DFT results

## Li-In compound Li5In (P6/mmm)
DFT-r2SCAN results
E_f: -0.20 eV atom⁻¹

## calcium mercury iron oxide Ca4Hg3Fe2O10 (R-3m)
DFT-PBEsol results
volume: 15.0 Å³ per atom